Calculated properties

| formula | case | functional | remark | result |
|---|---|---|---|---|
| pristine TiN(100) after an uptake of 8.4 O atoms nm⁻² | recoil ejection of N from the surface, N sitting 2.26 Å below the top atom, 3-fold coordinated to substrate Ti, one run after a 10.14 eV kick straight out along the normal, lateral cell area 0.71 nm², 0 K | r2SCAN molecular dynamics | - | magnetic moment within the N's atomic spheres (at 4.65 fs) 0.00 μB; magnetic moment within the N's atomic spheres (at 9.81 fs) 0.00 μB; magnetic moment within the N's atomic spheres (at 14.86 fs) 0.65 μB; magnetic moment within the N's atomic spheres (at 23.07 fs) 1.09 μB; magnetic moment within the N's atomic spheres (at 32.5 fs) 1.36 μB; magnetic moment within the N's atomic spheres (at 52.29 fs) 1.63 μB |
| Ge(100)-(2×1), with one H on each dimer atom | etch step (*Ge)2GeCl2 → the surface without it + GeCl2(g) (GeCl2 leaving; once the site has reacted with 1 HCl), 1.28 nm² cell | r2SCAN+rVV10 | its k-points omit Γ, so the gap may be too wide | highest occupied level of the slab (before the step, relative to vacuum) -5.25 eV; lowest unoccupied level of the slab (before the step, relative to vacuum) -3.76 eV; highest occupied level of the slab (after the step, with any gaseous product gone, relative to vacuum) -5.07 eV; lowest unoccupied level of the slab (after the step, with any gaseous product gone, relative to vacuum) -4.61 eV |